Calculated properties

Task: estimate the r²SCAN result for LiNi2P2 [I4/mmm].
Answer: temperature coefficient of resistance (TCR) at 300 K 0.39 % per K, electrical resistivity at 77 K 2.7 uOhm cm, 8 nm wire resistivity at 300 K along the best of three axes 34 uOhm cm, electronic mean free path λ at T = 300 K weighted by contribution to the current 6.4 nm, Drude relaxation time at 300 K 11 fs and κe (Wiedemann–Franz, 300 K) 35 W/(m·K)

Task: estimate the r²SCAN result for L12 ScGa₃.
Answer: temperature coefficient of resistance (TCR) at 300 K 0.36 % per K, electrical resistivity at 77 K 1.9 uOhm cm, 8 nm wire resistivity at 300 K along the best of three axes 25 uOhm cm, electronic mean free path λ at T = 300 K weighted by contribution to the current 8.2 nm, Drude relaxation time at 300 K 7.6 fs and κe (Wiedemann–Franz, 300 K) 58 W/(m·K)

Task: estimate the r²SCAN result for Ni2 Ta1 [I4/mmm, #139].
Answer: temperature coefficient of resistance (TCR) at 300 K 0.36 % per K, electrical resistivity at 77 K 2.9 uOhm cm, 8 nm wire resistivity at 300 K along the best of three axes 29 uOhm cm, electronic mean free path λ at T = 300 K weighted by contribution to the current 9.1 nm, Drude relaxation time at 300 K 15 fs and κe (Wiedemann–Franz, 300 K) 40 W/(m·K)

Q: What does r²SCAN give for S4 Sc3 [C2/m, #12]?
A: The temperature coefficient of resistance (TCR) at 300 K is 0.39 % per K, the electrical resistivity at 77 K is 3.3 uOhm cm, the 8 nm wire resistivity at 300 K along the best of three axes is 47 uOhm cm, the electronic mean free path λ at T = 300 K weighted by contribution to the current is 8.2 nm, the Drude relaxation time at 300 K is 14 fs and the κe (Wiedemann–Franz, 300 K) is 22 W/(m·K).

Q: What does r²SCAN give for HoAl2 [Fd-3m]?
A: The temperature coefficient of resistance (TCR) at 300 K is 0.38 % per K, the electrical resistivity at 77 K is 4.4 uOhm cm, the 8 nm wire resistivity at 300 K along the best of three axes is 55 uOhm cm, the electronic mean free path λ at T = 300 K weighted by contribution to the current is 6.3 nm, the Drude relaxation time at 300 K is 10 fs and the κe (Wiedemann–Franz, 300 K) is 22 W/(m·K).

Q: What does r²SCAN give for Mg2 Tl1 [P6̄2m, #189]?
A: The temperature coefficient of resistance (TCR) at 300 K is 0.35 % per K, the electrical resistivity at 77 K is 4.6 uOhm cm, the 8 nm wire resistivity at 300 K along the best of three axes is 19 uOhm cm, the electronic mean free path λ at T = 300 K weighted by contribution to the current is 7.5 nm, the Drude relaxation time at 300 K is 8.0 fs and the κe (Wiedemann–Franz, 300 K) is 33 W/(m·K).

Task: estimate the r²SCAN result for Nd1 Ni1 Si2 [Cmcm, #63].
Answer: temperature coefficient of resistance (TCR) at 300 K 0.39 % per K, electrical resistivity at 77 K 2.4 uOhm cm, 8 nm wire resistivity at 300 K along the best of three axes 30 uOhm cm, electronic mean free path λ at T = 300 K weighted by contribution to the current 7.7 nm, Drude relaxation time at 300 K 11 fs and κe (Wiedemann–Franz, 300 K) 36 W/(m·K)

Task: estimate the PBEsol result for P3 Ti5 [Pnma, #62].
Answer: temperature coefficient of resistance (TCR) at 300 K 0.38 % per K, electrical resistivity at 77 K 23 uOhm cm, 8 nm wire resistivity at 300 K along the best of three axes 180 uOhm cm, electronic mean free path λ at T = 300 K weighted by contribution to the current 1.6 nm, Drude relaxation time at 300 K 8.0 fs and κe (Wiedemann–Franz, 300 K) 3.9 W/(m·K)

Task: estimate the r²SCAN result for Nb5Sb4 [I4/m].
Answer: temperature coefficient of resistance (TCR) at 300 K 0.36 % per K, electrical resistivity at 77 K 8.2 uOhm cm, 8 nm wire resistivity at 300 K along the best of three axes 61 uOhm cm, electronic mean free path λ at T = 300 K weighted by contribution to the current 5.1 nm, Drude relaxation time at 300 K 12 fs and κe (Wiedemann–Franz, 300 K) 14 W/(m·K)

Task: estimate the PBEsol with spin–orbit coupling result for La2 Ni1 Sb4 [P4̄m2, #115].
Answer: temperature coefficient of resistance (TCR) at 300 K 0.35 % per K, electrical resistivity at 77 K 8.1 uOhm cm, 8 nm wire resistivity at 300 K along the best of three axes 46 uOhm cm, electronic mean free path λ at T = 300 K weighted by contribution to the current 5.4 nm, Drude relaxation time at 300 K 11 fs and κe (Wiedemann–Franz, 300 K) 18 W/(m·K)

Task: estimate the r²SCAN result for fluorite-type PtSn₂ [Fm3̄m, #225].
Answer: temperature coefficient of resistance (TCR) at 300 K 0.34 % per K, electrical resistivity at 77 K 2.4 uOhm cm, 8 nm wire resistivity at 300 K along the best of three axes 23 uOhm cm, electronic mean free path λ at T = 300 K weighted by contribution to the current 14 nm, Drude relaxation time at 300 K 12 fs and κe (Wiedemann–Franz, 300 K) 63 W/(m·K)

Q: What does PBEsol with spin–orbit coupling give for Hf2 N2 Zr1 [R3̄m, #166]?
A: The temperature coefficient of resistance (TCR) at 300 K is 0.42 % per K, the electrical resistivity at 77 K is 5.2 uOhm cm, the 8 nm wire resistivity at 300 K along the best of three axes is 47 uOhm cm, the electronic mean free path λ at T = 300 K weighted by contribution to the current is 5.4 nm, the Drude relaxation time at 300 K is 13 fs and the κe (Wiedemann–Franz, 300 K) is 17 W/(m·K).

Q: What does r²SCAN give for Th3P4-type La₃Te₄?
A: The temperature coefficient of resistance (TCR) at 300 K is 0.34 % per K, the electrical resistivity at 77 K is 57 uOhm cm, the 8 nm wire resistivity at 300 K along the best of three axes is 290 uOhm cm, the electronic mean free path λ at T = 300 K weighted by contribution to the current is 1.3 nm, the Drude relaxation time at 300 K is 4.6 fs and the κe (Wiedemann–Franz, 300 K) is 2.8 W/(m·K).

Task: estimate the r²SCAN result for Sc1 Zn2 [P6₃/mmc, #194].
Answer: temperature coefficient of resistance (TCR) at 300 K 0.36 % per K, electrical resistivity at 77 K 7.3 uOhm cm, 8 nm wire resistivity at 300 K along the best of three axes 56 uOhm cm, electronic mean free path λ at T = 300 K weighted by contribution to the current 3.4 nm, Drude relaxation time at 300 K 9.5 fs and κe (Wiedemann–Franz, 300 K) 15 W/(m·K)

Task: estimate the PBEsol result for Ge3 Ni4 Si1 [P2₁/m, #11].
Answer: temperature coefficient of resistance (TCR) at 300 K 0.37 % per K, electrical resistivity at 77 K 1.5 uOhm cm, 8 nm wire resistivity at 300 K along the best of three axes 19 uOhm cm, electronic mean free path λ at T = 300 K weighted by contribution to the current 13 nm, Drude relaxation time at 300 K 18 fs and κe (Wiedemann–Franz, 300 K) 69 W/(m·K)

Q: What does r²SCAN give for Si6 Ti2 V1 [C222, #21]?
A: The temperature coefficient of resistance (TCR) at 300 K is 0.43 % per K, the electrical resistivity at 77 K is 0.84 uOhm cm, the 8 nm wire resistivity at 300 K along the best of three axes is 28 uOhm cm, the electronic mean free path λ at T = 300 K weighted by contribution to the current is 14 nm, the Drude relaxation time at 300 K is 20 fs and the κe (Wiedemann–Franz, 300 K) is 52 W/(m·K).